Relaxed structures from a DFT study of the Si adatom on Si-terminated MnP-type PdSi(001)

They can include metastable forms and reference structures, such as a clean host or a free molecule. Learned potentials proposed many of the starting structures, and made any amorphous part.

A slab (Pd48Si57), relaxed in r2SCAN with the first 48 atoms held:
105
Lattice="6.9001 -11.1664 0 6.9001 11.1664 0 0 0 24" pbc="T T F"
Si 4.313 -6.566 6.5
Si 7.763 -6.566 6.5
Si 0.863 -0.982 6.5
Si 4.313 -0.982 6.5
Si 7.763 -0.982 6.5
Si 11.213 -0.982 6.5
Si 4.313 4.601 6.5
Si 7.763 4.601 6.5
Pd 6.038 -8.358 7.228
Pd 2.587 -2.775 7.228
Pd 6.038 -2.775 7.228
Pd 9.488 -2.775 7.228
Pd 2.587 2.808 7.228
Pd 6.038 2.808 7.228
Pd 9.488 2.808 7.228
Pd 6.038 8.391 7.228
Pd 6.038 -5.567 7.951
Pd 9.488 -5.567 7.951
Pd 2.587 0.017 7.951
Pd 6.038 0.016 7.951
Pd 9.488 0.017 7.951
Pd 12.938 0.017 7.951
Pd 6.038 5.6 7.951
Pd 9.488 5.6 7.951
Si 7.763 -9.357 8.679
Si 4.313 -3.774 8.679
Si 7.763 -3.774 8.679
Si 11.213 -3.774 8.679
Si 4.313 1.809 8.679
Si 7.763 1.809 8.679
Si 11.213 1.809 8.679
Si 7.763 7.393 8.679
Si 6.038 -7.393 9.565
Si 2.587 -1.809 9.565
Si 6.038 -1.809 9.565
Si 9.488 -1.809 9.565
Si 2.587 3.774 9.565
Si 6.038 3.774 9.565
Si 9.488 3.774 9.565
Si 6.038 9.357 9.565
Pd 4.313 -5.6 10.294
Pd 7.763 -5.6 10.294
Pd 0.863 -0.016 10.294
Pd 4.313 -0.016 10.294
Pd 7.763 -0.017 10.294
Pd 11.213 -0.017 10.294
Pd 4.313 5.567 10.294
Pd 7.763 5.567 10.294
Pd 11.209 2.765 10.928
Pd 7.774 -8.396 10.969
Pd 4.321 -2.833 10.953
Pd 7.777 -2.787 11.046
Pd 11.222 -2.834 10.985
Pd 4.332 2.791 11.009
Pd 7.761 2.75 10.966
Pd 7.718 8.378 10.983
Si 6.036 0.998 11.739
Si 9.488 6.5 11.738
Si 6.041 -4.614 11.792
Si 9.501 -4.612 11.804
Si 9.478 0.912 11.769
Si 2.559 0.962 11.807
Si 12.962 0.962 11.76
Si 6.048 6.533 11.79
Si 4.234 -1.037 12.601
Si 11.267 -1.005 12.578
Si 7.828 4.549 12.625
Si 4.323 -6.6 12.673
Si 7.735 -6.56 12.652
Si 0.797 -0.968 12.74
Si 4.342 4.602 12.742
Si 7.769 -1.015 12.833
Pd 6.007 -8.288 13.179
Pd 2.571 -2.782 13.156
Pd 9.526 2.825 13.199
Pd 6.153 2.837 13.349
Pd 2.555 2.882 13.263
Pd 5.957 -2.832 13.353
Pd 9.645 -2.772 13.382
Pd 6.034 8.368 13.355
Pd 5.825 0.035 13.937
Pd 9.719 0.058 14.102
Pd 12.742 0.066 14.114
Pd 6.08 -5.595 14.156
Pd 9.386 -5.495 14.175
Pd 2.565 -0.06 14.205
Pd 9.487 5.541 14.153
Pd 6.194 5.587 14.152
Si 4.245 1.731 14.68
Si 4.2 -3.829 14.814
Si 7.739 -3.663 14.848
Si 7.87 7.336 14.801
Si 11.228 1.966 14.908
Si 4.397 7.051 14.955
Si 1.554 1.913 15.411
Si 6.364 -7.923 15.506
Si 11.848 -1.813 15.495
Si 7.617 -0.162 15.533
Si 9.418 3.497 15.54
Si 2.571 -2.211 15.599
Si 7.385 2.2 15.643
Si 9.531 -1.766 15.734
Si 3.081 3.731 15.668
Si 5.53 3.684 15.66
Si 7.566 -2.283 16.82

A slab (Pd48Si57), relaxed in r2SCAN with the first 48 atoms held:
105
Lattice="6.9001 -11.1664 0 6.9001 11.1664 0 0 0 24" pbc="T T F"
Si 4.313 -6.566 6.5
Si 7.763 -6.566 6.5
Si 0.863 -0.982 6.5
Si 4.313 -0.982 6.5
Si 7.763 -0.982 6.5
Si 11.213 -0.982 6.5
Si 4.313 4.601 6.5
Si 7.763 4.601 6.5
Pd 6.038 -8.358 7.228
Pd 2.587 -2.775 7.228
Pd 6.038 -2.775 7.228
Pd 9.488 -2.775 7.228
Pd 2.587 2.808 7.228
Pd 6.038 2.808 7.228
Pd 9.488 2.808 7.228
Pd 6.038 8.391 7.228
Pd 6.038 -5.567 7.951
Pd 9.488 -5.567 7.951
Pd 2.587 0.017 7.951
Pd 6.038 0.016 7.951
Pd 9.488 0.017 7.951
Pd 12.938 0.017 7.951
Pd 6.038 5.6 7.951
Pd 9.488 5.6 7.951
Si 7.763 -9.357 8.679
Si 4.313 -3.774 8.679
Si 7.763 -3.774 8.679
Si 11.213 -3.774 8.679
Si 4.313 1.809 8.679
Si 7.763 1.809 8.679
Si 11.213 1.809 8.679
Si 7.763 7.393 8.679
Si 6.038 -7.393 9.565
Si 2.587 -1.809 9.565
Si 6.038 -1.809 9.565
Si 9.488 -1.809 9.565
Si 2.587 3.774 9.565
Si 6.038 3.774 9.565
Si 9.488 3.774 9.565
Si 6.038 9.357 9.565
Pd 4.313 -5.6 10.294
Pd 7.763 -5.6 10.294
Pd 0.863 -0.016 10.294
Pd 4.313 -0.016 10.294
Pd 7.763 -0.017 10.294
Pd 11.213 -0.017 10.294
Pd 4.313 5.567 10.294
Pd 7.763 5.567 10.294
Pd 7.758 -8.428 10.933
Pd 4.311 2.786 10.945
Pd 11.225 2.786 10.94
Pd 4.332 -2.803 10.979
Pd 11.184 -2.829 11.004
Pd 7.757 2.746 10.972
Pd 7.763 8.358 11.037
Pd 7.775 -2.812 11.061
Si 9.503 0.983 11.742
Si 6.032 -4.624 11.845
Si 9.478 -4.608 11.821
Si 2.584 0.928 11.762
Si 12.943 0.939 11.755
Si 6.021 0.958 11.76
Si 6.027 6.572 11.775
Si 9.508 6.57 11.759
Si 7.733 4.532 12.537
Si 7.768 -6.672 12.569
Si 11.219 -0.931 12.62
Si 4.365 -6.524 12.734
Si 4.288 -0.891 12.714
Si 4.31 4.646 12.742
Si 0.845 -1.173 12.788
Si 7.786 -1.091 12.772
Pd 6.011 -8.322 13.204
Pd 2.618 2.835 13.173
Pd 5.932 2.851 13.241
Pd 9.592 2.888 13.224
Pd 5.883 -2.722 13.344
Pd 2.836 -2.782 13.357
Pd 5.835 8.353 13.445
Pd 9.61 -2.766 13.455
Pd 13.017 0.047 14.038
Pd 9.3 -5.671 14.139
Pd 2.332 0.087 14.127
Pd 9.538 0.162 14.105
Pd 9.237 5.604 14.085
Pd 6.312 -5.686 14.223
Pd 6.124 0.109 14.152
Pd 6.327 5.642 14.16
Si 7.786 1.834 14.521
Si 7.817 7.569 14.691
Si 7.777 -9.252 14.881
Si 7.711 -3.703 14.933
Si 4.385 6.733 14.856
Si 4.317 -4.851 15.13
Si 11.236 -1.433 15.147
Si 4.843 2.002 15.38
Si 10.621 2.018 15.411
Si 2.781 3.312 15.536
Si 5.842 -7.961 15.587
Si 4.227 -2.641 15.671
Si 2.061 -1.77 15.692
Si 6.382 -1.784 15.678
Si 6.545 3.678 15.661
Si 8.992 3.735 15.661
Si 9.82 -3.15 16.089

A slab (Pd48Si57), relaxed in r2SCAN with the first 48 atoms held:
105
Lattice="6.9001 -11.1664 0 6.9001 11.1664 0 0 0 24" pbc="T T F"
Si 4.313 -6.566 6.5
Si 7.763 -6.566 6.5
Si 0.863 -0.982 6.5
Si 4.313 -0.982 6.5
Si 7.763 -0.982 6.5
Si 11.213 -0.982 6.5
Si 4.313 4.601 6.5
Si 7.763 4.601 6.5
Pd 6.038 -8.358 7.228
Pd 2.587 -2.775 7.228
Pd 6.038 -2.775 7.228
Pd 9.488 -2.775 7.228
Pd 2.587 2.808 7.228
Pd 6.038 2.808 7.228
Pd 9.488 2.808 7.228
Pd 6.038 8.391 7.228
Pd 6.038 -5.567 7.951
Pd 9.488 -5.567 7.951
Pd 2.587 0.017 7.951
Pd 6.038 0.016 7.951
Pd 9.488 0.017 7.951
Pd 12.938 0.017 7.951
Pd 6.038 5.6 7.951
Pd 9.488 5.6 7.951
Si 7.763 -9.357 8.679
Si 4.313 -3.774 8.679
Si 7.763 -3.774 8.679
Si 11.213 -3.774 8.679
Si 4.313 1.809 8.679
Si 7.763 1.809 8.679
Si 11.213 1.809 8.679
Si 7.763 7.393 8.679
Si 6.038 -7.393 9.565
Si 2.587 -1.809 9.565
Si 6.038 -1.809 9.565
Si 9.488 -1.809 9.565
Si 2.587 3.774 9.565
Si 6.038 3.774 9.565
Si 9.488 3.774 9.565
Si 6.038 9.357 9.565
Pd 4.313 -5.6 10.294
Pd 7.763 -5.6 10.294
Pd 0.863 -0.016 10.294
Pd 4.313 -0.016 10.294
Pd 7.763 -0.017 10.294
Pd 11.213 -0.017 10.294
Pd 4.313 5.567 10.294
Pd 7.763 5.567 10.294
Pd 7.752 2.745 10.948
Pd 11.225 2.783 10.947
Pd 7.751 -8.426 10.973
Pd 4.336 -2.823 10.971
Pd 11.219 -2.807 10.985
Pd 4.329 2.779 10.962
Pd 7.767 8.361 11.05
Pd 7.769 -2.783 11.054
Si 2.589 0.98 11.719
Si 9.486 0.973 11.732
Si 6.042 -4.595 11.776
Si 9.505 -4.615 11.766
Si 6.024 0.931 11.792
Si 12.905 0.94 11.803
Si 6.035 6.544 11.809
Si 9.493 6.523 11.786
Si 7.79 -6.645 12.554
Si 4.249 -0.963 12.612
Si 7.776 4.504 12.597
Si 4.328 -6.518 12.711
Si 0.736 -1.048 12.733
Si 7.554 -1.017 12.743
Si 11.107 -0.921 12.671
Si 4.359 4.621 12.726
Pd 2.677 2.839 13.236
Pd 6.032 2.83 13.236
Pd 9.549 2.864 13.182
Pd 5.937 -8.314 13.259
Pd 2.824 -2.812 13.326
Pd 5.947 -2.794 13.402
Pd 9.711 -2.82 13.36
Pd 5.954 8.381 13.374
Pd 9.351 -5.607 14.12
Pd 6.281 -5.545 14.113
Pd 2.418 0.066 14.06
Pd 9.143 0.114 14.069
Pd 5.721 0.04 14.175
Pd 12.732 0.079 14.223
Pd 6.254 5.541 14.189
Pd 9.355 5.514 14.159
Si 7.71 -9.391 14.576
Si 7.849 7.413 14.71
Si 7.842 -3.679 14.832
Si 7.89 2.005 14.909
Si 4.384 6.899 14.949
Si 4.334 -4.332 14.957
Si 4.196 1.949 15.088
Si 11.373 -1.889 15.306
Si 4.487 -1.993 15.379
Si 11.774 2.042 15.507
Si 9.771 3.387 15.545
Si 2.12 -1.823 15.602
Si 9.019 -1.711 15.616
Si 6.047 3.41 15.629
Si 6.542 -7.496 15.652
Si 2.284 3.441 15.67
Si 7.931 -5.644 16.369

A slab (Pd48Si57), relaxed in r2SCAN with the first 48 atoms held:
105
Lattice="6.9001 -11.1664 0 6.9001 11.1664 0 0 0 24" pbc="T T F"
Si 4.313 -6.566 6.5
Si 7.763 -6.566 6.5
Si 0.863 -0.982 6.5
Si 4.313 -0.982 6.5
Si 7.763 -0.982 6.5
Si 11.213 -0.982 6.5
Si 4.313 4.601 6.5
Si 7.763 4.601 6.5
Pd 6.038 -8.358 7.228
Pd 2.587 -2.775 7.228
Pd 6.038 -2.775 7.228
Pd 9.488 -2.775 7.228
Pd 2.587 2.808 7.228
Pd 6.038 2.808 7.228
Pd 9.488 2.808 7.228
Pd 6.038 8.391 7.228
Pd 6.038 -5.567 7.951
Pd 9.488 -5.567 7.951
Pd 2.587 0.017 7.951
Pd 6.038 0.016 7.951
Pd 9.488 0.017 7.951
Pd 12.938 0.017 7.951
Pd 6.038 5.6 7.951
Pd 9.488 5.6 7.951
Si 7.763 -9.357 8.679
Si 4.313 -3.774 8.679
Si 7.763 -3.774 8.679
Si 11.213 -3.774 8.679
Si 4.313 1.809 8.679
Si 7.763 1.809 8.679
Si 11.213 1.809 8.679
Si 7.763 7.393 8.679
Si 6.038 -7.393 9.565
Si 2.587 -1.809 9.565
Si 6.038 -1.809 9.565
Si 9.488 -1.809 9.565
Si 2.587 3.774 9.565
Si 6.038 3.774 9.565
Si 9.488 3.774 9.565
Si 6.038 9.357 9.565
Pd 4.313 -5.6 10.294
Pd 7.763 -5.6 10.294
Pd 0.863 -0.016 10.294
Pd 4.313 -0.016 10.294
Pd 7.763 -0.017 10.294
Pd 11.213 -0.017 10.294
Pd 4.313 5.567 10.294
Pd 7.763 5.567 10.294
Pd 7.765 2.781 10.92
Pd 7.766 -8.377 10.989
Pd 4.329 -2.807 10.983
Pd 7.763 -2.816 10.978
Pd 11.193 -2.805 11.023
Pd 4.297 2.745 10.989
Pd 11.237 2.75 10.979
Pd 7.736 8.362 10.981
Si 9.479 0.951 11.729
Si 6.041 -4.62 11.779
Si 9.498 -4.606 11.784
Si 6.04 0.939 11.753
Si 2.564 0.954 11.801
Si 12.953 0.974 11.779
Si 9.487 6.539 11.751
Si 6.035 6.563 11.799
Si 4.261 -6.668 12.604
Si 4.412 4.489 12.613
Si 7.75 -6.461 12.745
Si 4.338 -1.049 12.698
Si 7.743 -0.969 12.687
Si 11.153 -1.036 12.713
Si 0.823 -0.94 12.698
Si 7.8 4.669 12.684
Pd 2.551 -2.737 13.205
Pd 6.196 2.827 13.195
Pd 9.374 2.84 13.171
Pd 6.155 -8.33 13.344
Pd 6.141 -2.748 13.299
Pd 9.343 -2.761 13.375
Pd 2.479 2.801 13.356
Pd 6.105 8.4 13.374
Pd 9.755 -5.617 14.046
Pd 5.751 -5.571 14.09
Pd 5.942 0.053 14.134
Pd 9.449 0.135 14.126
Pd 12.8 0.094 14.144
Pd 2.609 -0.014 14.163
Pd 5.995 5.547 14.173
Pd 9.645 5.604 14.173
Si 4.324 1.881 14.673
Si 11.202 1.953 14.716
Si 11.239 -3.823 14.785
Si 7.825 7.204 14.808
Si 4.297 -3.647 14.871
Si 7.76 -9.414 15.031
Si 7.834 1.92 15.082
Si 7.774 -5.459 15.425
Si 7.88 -3.112 15.589
Si 2.381 -2.211 15.603
Si 5.856 -1.912 15.63
Si 9.795 -1.747 15.638
Si 5.933 3.371 15.6
Si 9.634 3.503 15.573
Si 12.164 -1.811 15.737
Si 6.376 -7.469 15.805
Si 9.114 -7.494 15.828

A slab (Pd48Si57), relaxed in r2SCAN with the first 48 atoms held:
105
Lattice="6.9001 -11.1664 0 6.9001 11.1664 0 0 0 24" pbc="T T F"
Si 4.313 -6.566 6.5
Si 7.763 -6.566 6.5
Si 0.863 -0.982 6.5
Si 4.313 -0.982 6.5
Si 7.763 -0.982 6.5
Si 11.213 -0.982 6.5
Si 4.313 4.601 6.5
Si 7.763 4.601 6.5
Pd 6.038 -8.358 7.228
Pd 2.587 -2.775 7.228
Pd 6.038 -2.775 7.228
Pd 9.488 -2.775 7.228
Pd 2.587 2.808 7.228
Pd 6.038 2.808 7.228
Pd 9.488 2.808 7.228
Pd 6.038 8.391 7.228
Pd 6.038 -5.567 7.951
Pd 9.488 -5.567 7.951
Pd 2.587 0.017 7.951
Pd 6.038 0.016 7.951
Pd 9.488 0.017 7.951
Pd 12.938 0.017 7.951
Pd 6.038 5.6 7.951
Pd 9.488 5.6 7.951
Si 7.763 -9.357 8.679
Si 4.313 -3.774 8.679
Si 7.763 -3.774 8.679
Si 11.213 -3.774 8.679
Si 4.313 1.809 8.679
Si 7.763 1.809 8.679
Si 11.213 1.809 8.679
Si 7.763 7.393 8.679
Si 6.038 -7.393 9.565
Si 2.587 -1.809 9.565
Si 6.038 -1.809 9.565
Si 9.488 -1.809 9.565
Si 2.587 3.774 9.565
Si 6.038 3.774 9.565
Si 9.488 3.774 9.565
Si 6.038 9.357 9.565
Pd 4.313 -5.6 10.294
Pd 7.763 -5.6 10.294
Pd 0.863 -0.016 10.294
Pd 4.313 -0.016 10.294
Pd 7.763 -0.017 10.294
Pd 11.213 -0.017 10.294
Pd 4.313 5.567 10.294
Pd 7.763 5.567 10.294
Pd 7.763 -8.396 10.902
Pd 4.346 -2.795 11.041
Pd 7.763 -2.828 11.005
Pd 11.179 -2.795 11.041
Pd 4.293 2.74 10.957
Pd 11.233 2.74 10.957
Pd 7.762 2.79 10.95
Pd 7.763 8.354 10.996
Si 6.023 0.993 11.717
Si 9.502 0.993 11.717
Si 6.044 -4.621 11.848
Si 9.482 -4.621 11.848
Si 2.583 0.918 11.791
Si 12.942 0.918 11.792
Si 6.025 6.58 11.75
Si 9.5 6.58 11.751
Si 4.345 -6.668 12.573
Si 7.763 -0.944 12.642
Si 4.28 4.498 12.573
Si 7.763 -6.557 12.713
Si 0.863 -1.019 12.698
Si 7.763 4.656 12.66
Si 4.297 -1.061 12.772
Si 11.229 -1.062 12.772
Pd 6.164 -8.327 13.182
Pd 2.462 2.838 13.182
Pd 6.073 2.881 13.209
Pd 9.453 2.882 13.209
Pd 2.483 -2.814 13.375
Pd 6.142 8.352 13.374
Pd 6.234 -2.767 13.453
Pd 9.291 -2.766 13.453
Pd 2.495 -0.015 14.105
Pd 13.031 -0.016 14.105
Pd 6 0.198 14.092
Pd 9.527 0.198 14.092
Pd 5.893 5.577 14.068
Pd 9.632 5.577 14.068
Pd 5.806 -5.695 14.212
Pd 9.719 -5.695 14.212
Si 7.764 1.789 14.703
Si 4.314 -3.869 14.836
Si 11.212 -3.869 14.835
Si 7.762 7.024 14.822
Si 7.762 -9.402 14.996
Si 7.763 -4.79 15.184
Si 4.988 2.045 15.355
Si 10.535 2.046 15.355
Si 5.814 -8.025 15.525
Si 2.809 3.141 15.525
Si 5.609 -1.586 15.585
Si 9.918 -1.587 15.585
Si 6.539 3.799 15.633
Si 8.985 3.799 15.634
Si 7.763 -2.586 15.784
Si 3.275 -2.045 15.869
Si 12.252 -2.046 15.87

A slab (Pd48Si57), relaxed in r2SCAN with the first 48 atoms held:
105
Lattice="6.9001 -11.1664 0 6.9001 11.1664 0 0 0 24" pbc="T T F"
Si 4.313 -6.566 6.5
Si 7.763 -6.566 6.5
Si 0.863 -0.982 6.5
Si 4.313 -0.982 6.5
Si 7.763 -0.982 6.5
Si 11.213 -0.982 6.5
Si 4.313 4.601 6.5
Si 7.763 4.601 6.5
Pd 6.038 -8.358 7.228
Pd 2.587 -2.775 7.228
Pd 6.038 -2.775 7.228
Pd 9.488 -2.775 7.228
Pd 2.587 2.808 7.228
Pd 6.038 2.808 7.228
Pd 9.488 2.808 7.228
Pd 6.038 8.391 7.228
Pd 6.038 -5.567 7.951
Pd 9.488 -5.567 7.951
Pd 2.587 0.017 7.951
Pd 6.038 0.016 7.951
Pd 9.488 0.017 7.951
Pd 12.938 0.017 7.951
Pd 6.038 5.6 7.951
Pd 9.488 5.6 7.951
Si 7.763 -9.357 8.679
Si 4.313 -3.774 8.679
Si 7.763 -3.774 8.679
Si 11.213 -3.774 8.679
Si 4.313 1.809 8.679
Si 7.763 1.809 8.679
Si 11.213 1.809 8.679
Si 7.763 7.393 8.679
Si 6.038 -7.393 9.565
Si 2.587 -1.809 9.565
Si 6.038 -1.809 9.565
Si 9.488 -1.809 9.565
Si 2.587 3.774 9.565
Si 6.038 3.774 9.565
Si 9.488 3.774 9.565
Si 6.038 9.357 9.565
Pd 4.313 -5.6 10.294
Pd 7.763 -5.6 10.294
Pd 0.863 -0.016 10.294
Pd 4.313 -0.016 10.294
Pd 7.763 -0.017 10.294
Pd 11.213 -0.017 10.294
Pd 4.313 5.567 10.294
Pd 7.763 5.567 10.294
Pd 4.346 2.734 10.949
Pd 11.174 2.755 10.947
Pd 7.775 -8.39 10.977
Pd 4.273 -2.798 11.026
Pd 7.77 -2.848 10.99
Pd 11.192 -2.808 10.99
Pd 7.772 2.777 10.974
Pd 7.756 8.363 11.001
Si 6.038 1.004 11.717
Si 6.043 -4.645 11.827
Si 9.483 -4.64 11.768
Si 2.576 0.937 11.845
Si 12.917 0.968 11.764
Si 6.041 6.588 11.753
Si 9.477 6.565 11.819
Si 9.491 0.904 11.859
Si 7.819 -1.045 12.57
Si 0.707 -0.927 12.613
Si 4.477 4.521 12.553
Si 4.304 -6.597 12.655
Si 11.015 -0.972 12.685
Si 7.737 4.55 12.739
Si 7.865 -6.686 12.769
Si 4.176 -0.939 12.777
Pd 5.961 -8.311 13.2
Pd 9.469 -2.804 13.35
Pd 6.005 -2.726 13.274
Pd 2.764 2.833 13.269
Pd 6.083 2.809 13.323
Pd 9.506 2.857 13.255
Pd 5.982 8.473 13.282
Pd 2.567 -2.765 13.375
Pd 6.152 0.028 13.919
Pd 9.784 -5.61 13.993
Pd 5.951 5.748 14.061
Pd 6.09 -5.654 14.194
Pd 12.711 0.054 14.189
Pd 9.518 5.573 14.185
Pd 2.203 0.106 14.289
Pd 8.963 -0.238 14.521
Si 4.385 -3.893 14.741
Si 7.711 7.224 14.859
Si 11.216 -3.818 15.044
Si 7.702 1.853 15.086
Si 11.525 2.081 15.136
Si 7.592 9.546 15.082
Si 7.683 -2.208 15.234
Si 11.03 -1.428 15.239
Si 7.979 -4.591 15.399
Si 1.704 2.272 15.35
Si 6.53 -7.711 15.509
Si 4.221 0.101 15.54
Si 5.399 2.131 15.641
Si 9.51 3.363 15.642
Si 5.392 -1.955 15.711
Si 3.532 3.695 15.712
Si 10.007 -5.246 16.561

A slab (Pd48Si57), relaxed in r2SCAN with the first 48 atoms held:
105
Lattice="6.9001 -11.1664 0 6.9001 11.1664 0 0 0 24" pbc="T T F"
Si 4.313 -6.566 6.5
Si 7.763 -6.566 6.5
Si 0.863 -0.982 6.5
Si 4.313 -0.982 6.5
Si 7.763 -0.982 6.5
Si 11.213 -0.982 6.5
Si 4.313 4.601 6.5
Si 7.763 4.601 6.5
Pd 6.038 -8.358 7.228
Pd 2.587 -2.775 7.228
Pd 6.038 -2.775 7.228
Pd 9.488 -2.775 7.228
Pd 2.587 2.808 7.228
Pd 6.038 2.808 7.228
Pd 9.488 2.808 7.228
Pd 6.038 8.391 7.228
Pd 6.038 -5.567 7.951
Pd 9.488 -5.567 7.951
Pd 2.587 0.017 7.951
Pd 6.038 0.016 7.951
Pd 9.488 0.017 7.951
Pd 12.938 0.017 7.951
Pd 6.038 5.6 7.951
Pd 9.488 5.6 7.951
Si 7.763 -9.357 8.679
Si 4.313 -3.774 8.679
Si 7.763 -3.774 8.679
Si 11.213 -3.774 8.679
Si 4.313 1.809 8.679
Si 7.763 1.809 8.679
Si 11.213 1.809 8.679
Si 7.763 7.393 8.679
Si 6.038 -7.393 9.565
Si 2.587 -1.809 9.565
Si 6.038 -1.809 9.565
Si 9.488 -1.809 9.565
Si 2.587 3.774 9.565
Si 6.038 3.774 9.565
Si 9.488 3.774 9.565
Si 6.038 9.357 9.565
Pd 4.313 -5.6 10.294
Pd 7.763 -5.6 10.294
Pd 0.863 -0.016 10.294
Pd 4.313 -0.016 10.294
Pd 7.763 -0.017 10.294
Pd 11.213 -0.017 10.294
Pd 4.313 5.567 10.294
Pd 7.763 5.567 10.294
Pd 7.762 -8.389 10.91
Pd 4.349 -2.8 10.986
Pd 7.768 -2.822 11.009
Pd 11.166 -2.804 11.025
Pd 4.309 2.748 10.97
Pd 7.767 2.787 10.954
Pd 11.227 2.759 10.969
Pd 7.746 8.346 10.978
Si 9.496 0.991 11.727
Si 9.512 6.536 11.727
Si 6.016 6.566 11.745
Si 6.044 -4.631 11.849
Si 2.572 0.925 11.798
Si 12.944 0.949 11.783
Si 6.021 0.97 11.762
Si 9.486 -4.632 11.861
Si 4.32 -6.645 12.617
Si 4.347 4.504 12.597
Si 7.766 -6.539 12.745
Si 0.841 -1.044 12.663
Si 4.295 -1.008 12.725
Si 7.75 -0.966 12.674
Si 11.243 -1.012 12.724
Si 7.816 4.649 12.666
Pd 6.158 -8.301 13.197
Pd 2.609 -2.772 13.203
Pd 2.473 2.837 13.193
Pd 6.121 2.862 13.239
Pd 9.444 2.872 13.229
Pd 6.118 -2.713 13.34
Pd 6.048 8.368 13.335
Pd 9.371 -2.748 13.431
Pd 2.413 -0.073 14.139
Pd 13.051 -0.001 14.095
Pd 9.538 0.164 14.099
Pd 5.992 5.592 14.077
Pd 9.629 5.654 14.113
Pd 9.756 -5.716 14.228
Pd 5.796 -5.627 14.218
Pd 5.93 0.136 14.175
Si 7.774 1.724 14.774
Si 7.785 7.203 14.776
Si 11.257 -3.896 14.877
Si 7.784 -9.384 14.979
Si 4.34 -3.653 14.97
Si 7.797 -4.914 15.263
Si 4.958 2.062 15.331
Si 10.522 2.026 15.373
Si 5.81 -8.057 15.544
Si 2.796 3.191 15.544
Si 2.362 -2.276 15.6
Si 5.807 -1.774 15.648
Si 10.032 -1.617 15.593
Si 9.008 3.811 15.646
Si 7.954 -2.672 15.72
Si 6.589 3.754 15.666
Si 12.353 -2.024 15.818

A slab (Pd48Si57), relaxed in r2SCAN with the first 48 atoms held:
105
Lattice="6.9001 -11.1664 0 6.9001 11.1664 0 0 0 24" pbc="T T F"
Si 4.313 -6.566 6.5
Si 7.763 -6.566 6.5
Si 0.863 -0.982 6.5
Si 4.313 -0.982 6.5
Si 7.763 -0.982 6.5
Si 11.213 -0.982 6.5
Si 4.313 4.601 6.5
Si 7.763 4.601 6.5
Pd 6.038 -8.358 7.228
Pd 2.587 -2.775 7.228
Pd 6.038 -2.775 7.228
Pd 9.488 -2.775 7.228
Pd 2.587 2.808 7.228
Pd 6.038 2.808 7.228
Pd 9.488 2.808 7.228
Pd 6.038 8.391 7.228
Pd 6.038 -5.567 7.951
Pd 9.488 -5.567 7.951
Pd 2.587 0.017 7.951
Pd 6.038 0.016 7.951
Pd 9.488 0.017 7.951
Pd 12.938 0.017 7.951
Pd 6.038 5.6 7.951
Pd 9.488 5.6 7.951
Si 7.763 -9.357 8.679
Si 4.313 -3.774 8.679
Si 7.763 -3.774 8.679
Si 11.213 -3.774 8.679
Si 4.313 1.809 8.679
Si 7.763 1.809 8.679
Si 11.213 1.809 8.679
Si 7.763 7.393 8.679
Si 6.038 -7.393 9.565
Si 2.587 -1.809 9.565
Si 6.038 -1.809 9.565
Si 9.488 -1.809 9.565
Si 2.587 3.774 9.565
Si 6.038 3.774 9.565
Si 9.488 3.774 9.565
Si 6.038 9.357 9.565
Pd 4.313 -5.6 10.294
Pd 7.763 -5.6 10.294
Pd 0.863 -0.016 10.294
Pd 4.313 -0.016 10.294
Pd 7.763 -0.017 10.294
Pd 11.213 -0.017 10.294
Pd 4.313 5.567 10.294
Pd 7.763 5.567 10.294
Pd 11.199 -2.808 10.949
Pd 4.304 2.76 10.945
Pd 7.738 -8.366 11.029
Pd 4.328 -2.805 11.008
Pd 7.77 -2.835 10.978
Pd 11.212 2.737 10.98
Pd 7.792 2.797 10.971
Pd 7.766 8.353 10.965
Si 6.053 -4.594 11.734
Si 6.045 0.926 11.724
Si 9.495 -4.675 11.844
Si 9.489 0.94 11.787
Si 2.58 0.984 11.75
Si 12.945 0.951 11.839
Si 6.055 6.541 11.781
Si 9.444 6.526 11.815
Si 4.198 -6.618 12.554
Si 7.752 -1.019 12.624
Si 4.373 4.562 12.603
Si 0.9 -0.962 12.652
Si 4.315 -1.018 12.698
Si 11.215 -0.995 12.724
Si 7.831 -6.559 12.799
Si 7.793 4.6 12.775
Pd 6.041 2.816 13.133
Pd 9.499 -2.73 13.243
Pd 6.011 8.468 13.187
Pd 2.525 -2.716 13.259
Pd 2.64 2.838 13.262
Pd 9.501 2.759 13.332
Pd 5.944 -8.354 13.365
Pd 6.161 -2.774 13.363
Pd 5.826 -5.567 13.952
Pd 6.06 0.024 14.109
Pd 2.63 0.118 14.099
Pd 5.937 5.587 14.115
Pd 9.782 -5.667 14.228
Pd 9.356 -0.002 14.176
Pd 13.098 -0.028 14.22
Pd 9.608 5.562 14.231
Si 4.253 -3.742 14.63
Si 7.695 1.789 14.776
Si 11.246 -3.687 14.941
Si 11.204 1.384 14.879
Si 4.549 1.871 14.937
Si 7.673 -9.293 15.009
Si 10.983 3.71 15.315
Si 7.776 -5.488 15.53
Si 8.554 7.489 15.525
Si 6.422 8.732 15.497
Si 9.507 -2.027 15.581
Si 6.257 3.524 15.558
Si 7.435 -3.187 15.662
Si 3.079 -1.784 15.685
Si 5.524 -1.807 15.654
Si 2.663 3.207 15.679
Si 6.37 -7.372 15.82
